r²SCAN run on D019 Co3Pt, (0001) facet, 8.2 Å film finished: largest on-site spin moment = 2.097 μB